[r2SCAN ΔSCF on r2SCAN+rVV10 geometries] clean β-Ga2O3(010) slab, surface Ga atom (bonded to 4 O; 0.7 Å below the adsorbate-free surface's top heavy atom) beside reacted EtSH (split into C2H5S (on Ga) and H (on O)), coverage 0.73 per nm² (remark: its lab check passed, but had no case like this; the surface is metastable, as it has a lower form; its calibration, in a metal, may not carry over; other products may be lower): gallium 2p3/2 ionisation energy referred to the adsorbate-free surface's vacuum level after calibration against a single measured line = 1124.09 eV
[PBEsol ΔSCF on r2SCAN+rVV10 geometries] a-InGaZnO4 (6.9 OH/nm²), surface Ga atom (bonded to 4 O, and to N of the adsorbate; 0.9 Å below the adsorbate-free surface's top heavy atom; one of 2 alike) beside intact adsorbed Sn(NMe2)4, coverage 0.86 per nm² (remark: its lab check passed, but had no case like this; one small patch, and a learned potential made the glass; the surface is metastable, as it has a lower form; its calibration, in a metal, may not carry over; at best metastable, as a reacted form is lower): gallium 2p3/2 ionisation energy referred to the adsorbate-free surface's vacuum level after calibration against a single measured line = 1121.81 eV
[PBEsol ΔSCF on r2SCAN+rVV10 geometries] clean (10-10)-oriented GaN surface, surface Ga atom (bonded to 4 N; 0.8 Å below the surface's top heavy atom; one of 6 alike) (remark: its lab check passed, but had no case like this; its calibration, in a metal, may not carry over): Ga 2p3/2 core ionization energy (vacuum-level reference, calibrated using one measured peak) = 1121.18 eV